3C-carborundum, silicon-site copper, 3C polytype, charge -1, spin 1, about C3v symmetry, nucleus: Si with 4 C at 1.84 to 1.90 Å, 3.13 Å from the atom with the most spin, mean of 3 alike / r²SCAN on HSE06 geometries / Voronoi spin population of the atom: 0.001 electrons